Computed values

At the DFT-PBEsol level, Fe2PdPt3Ni2 (Pmmm) shows a density of states within about 0.2 eV of the Fermi energy of 0.860 states/eV per atom, a DOS spin polarization near EF of -54.08 % and a maximum atom-resolved spin moment of 3.090 μ_B. According to DFT (r2SCAN), breithauptite (NiSb) (+2% (0001) biaxial strain) has a density of states within about 0.2 eV of the Fermi energy of 0.530 states/eV per atom, a mean Fermi velocity ⟨vF⟩ of 5.906 10⁵ m/s, a strain energy Es of 9.191 meV per atom and a mean in-plane normal stress in the tension-positive convention of 4.027 GPa. According to r2SCAN+rVV10, HS (F-43m) has a density of states within about 0.2 eV of the Fermi energy of 0.492 states/eV per atom, a mean Fermi velocity ⟨vF⟩ of 6.873 10⁵ m/s and a ΔE relative to P41212 of 988.7 meV per atom. According to DFT-PBE, MnTe (P63/mmc) (remark: doubtful) has a density of states within about 0.2 eV of the Fermi energy of 0.307 states/eV per atom. At the rSCAN level, Hf3AlC (Pm-3m) shows a density of states within about 0.2 eV of the Fermi energy of 0.466 states/eV per atom. At the WC+SOC level, LiPd (P-6m2) (+3% equibiaxial strain in (10-10), other strain components zero) shows a density of states within about 0.2 eV of the Fermi energy of 0.339 states/eV per atom and a mean Fermi velocity ⟨vF⟩ of 7.182 10⁵ m/s. According to optB88-vdW, ScNbSn4 (I422) (-1.5% (110) biaxial strain) has a density of states within about 0.2 eV of the Fermi energy of 0.733 states/eV per atom. At the DFT (r2SCAN) level, Pt4GeSi3 (R3m) shows a density of states within about 0.2 eV of the Fermi energy of 0.203 states/eV per atom. At the WC level, MnFeNi2 (Pmmm) (+2.4% (001) biaxial strain) (remark: not the ground state) shows a density of states within about 0.2 eV of the Fermi energy of 1.295 states/eV per atom, a mean Fermi velocity ⟨vF⟩ of 2.249 10⁵ m/s, a DOS spin polarization near EF of 38.97 % and a maximum atom-resolved spin moment of 2.313 μ_B. At the LAK level, Pb4SnSeTe4 (P4mm) (remark: doubtful) shows a density of states within about 0.2 eV of the Fermi energy of 0.361 states/eV per atom. At the DFT-PBEsol level, ordered VSe0.5S0.5 (P-6m2) shows a density of states within about 0.2 eV of the Fermi energy of 0.856 states/eV per atom and a mean Fermi velocity ⟨vF⟩ of 3.071 10⁵ m/s. According to DFT (LDA), In2SbBr (P-6m2) (at 1.5 GPa) has a density of states within about 0.2 eV of the Fermi energy of 0.333 states/eV per atom. According to DFT-PBEsol, NbMn2Al (Fm-3m) (-0.5% (001) biaxial strain) has a density of states within about 0.2 eV of the Fermi energy of 0.765 states/eV per atom, a mean Fermi velocity ⟨vF⟩ of 2.288 10⁵ m/s, a DOS spin polarization near EF of -96.25 % and a maximum atom-resolved spin moment of 1.133 μ_B. At the DFT (r2SCAN) level, Ti2Ta2NbRu5 (P4/mmm) shows a density of states within about 0.2 eV of the Fermi energy of 0.559 states/eV per atom. According to DFT-PBEsol, GdCoNi4 (Cmmm) (uniaxial strain ε = +1% along [100]) has a density of states within about 0.2 eV of the Fermi energy of 1.207 states/eV per atom, a DOS spin polarization near EF of -53.91 %, a maximum atom-resolved spin moment of 6.718 μ_B, a strain energy Es of 0.742 meV per atom and a uniaxial normal stress (compression negative) of 1.769 GPa. At the DFT (r2SCAN) level, Ru2Si (P63/mmc) shows a density of states within about 0.2 eV of the Fermi energy of 1.250 states/eV per atom. According to DFT (LDA), Ti5CN4 (R-3m) has a density of states within about 0.2 eV of the Fermi energy of 0.376 states/eV per atom. According to DFT-PBE, Fe2PtNi5 (Pmmm) has a density of states within about 0.2 eV of the Fermi energy of 0.817 states/eV per atom, a DOS spin polarization near EF of -58.78 % and a maximum atom-resolved spin moment of 2.967 μ_B. At the optB88-vdW level, Zr2N (P42/mnm) (+3.6% uniaxial strain along [001], other dimensions held) shows a density of states within about 0.2 eV of the Fermi energy of 0.547 states/eV per atom. At the DFT-PBE level, ScNbNi2 (Pm) (uniaxial strain ε = +3% along [001]) shows a density of states within about 0.2 eV of the Fermi energy of 0.797 states/eV per atom, a mean Fermi velocity ⟨vF⟩ of 1.979 10⁵ m/s, a strain energy Es of 2.191 meV per atom and a uniaxial normal stress (compression negative) of 1.894 GPa. At the DFT (LDA) level, Ge2Ga2Te5 (P-3m1) shows a density of states within about 0.2 eV of the Fermi energy of 0.396 states/eV per atom, an elastic stiffness constant C11 of 67.87 GPa, an elastic stiffness constant C12 of 49.67 GPa, an elastic stiffness constant C13 of 31.89 GPa, an elastic stiffness constant C33 of 46.68 GPa and an elastic stiffness constant C44 of 4.37 GPa. According to DFT-PBE, Ba2TiMoO6 (P4/mmm) (-1.5% (001) biaxial strain) has a density of states within about 0.2 eV of the Fermi energy of 0.233 states/eV per atom, a strain energy Es of 6.519 meV per atom and a mean in-plane normal stress in the tension-positive convention of -5.264 GPa. According to r2SCAN+D3(BJ), NaSn2As2 (R-3m) (-0.5% biaxial strain in the (0001) plane) has a density of states within about 0.2 eV of the Fermi energy of 0.285 states/eV per atom. According to DFT (r2SCAN), TiHf2NbC4 (C2/m) (+1.6% (100) biaxial strain) has a density of states within about 0.2 eV of the Fermi energy of 0.218 states/eV per atom, a strain energy Es of 10.67 meV per atom and a mean in-plane normal stress in the tension-positive convention of 8.964 GPa. According to PBE+D3(BJ), VCl3 (R-3) (P = 2 GPa) has a density of states within about 0.2 eV of the Fermi energy of 0.845 states/eV per atom, a DOS spin polarization near EF of 100 % and a maximum atom-resolved spin moment of 1.830 μ_B. According to DFT (r2SCAN), LaPbAlNbO6 (F-43m) has a density of states within about 0.2 eV of the Fermi energy of 0.536 states/eV per atom. According to DFT (r2SCAN), Pt2Si3C3Sn2 (P3m1) (-2.4% (11-20) biaxial strain) has a density of states within about 0.2 eV of the Fermi energy of 0.206 states/eV per atom. According to DFT-PBE, Fe3CoB4 (Imm2) (uniaxial strain ε = -0.5% along [100]) has a density of states within about 0.2 eV of the Fermi energy of 0.568 states/eV per atom, a DOS spin polarization near EF of -54.47 %, a maximum atom-resolved spin moment of 1.596 μ_B, a strain energy Es of 0.230 meV per atom and a uniaxial normal stress (compression negative) of -1.612 GPa. According to DFT-PBEsol, Hf3N2 (R3m) (+1.6% (10-10) biaxial strain) has a density of states within about 0.2 eV of the Fermi energy of 0.545 states/eV per atom, a strain energy Es of 8.559 meV per atom and a mean in-plane normal stress in the tension-positive convention of 6.484 GPa. At the DFT-PBEsol level, TiMoCo6 (P-6m2) (+2.4% biaxial strain in the (0001) plane) shows a density of states within about 0.2 eV of the Fermi energy of 1.022 states/eV per atom, a strain energy Es of 20.92 meV per atom and a mean in-plane normal stress in the tension-positive convention of 11.81 GPa. According to DFT (LDA), Si7C (Amm2) (-2.4% biaxial strain in the (001) plane) has a density of states within about 0.2 eV of the Fermi energy of 0.103 states/eV per atom. At the optB88-vdW level, hexagonal Pd2Si (P = 5 GPa) shows a density of states within about 0.2 eV of the Fermi energy of 0.219 states/eV per atom.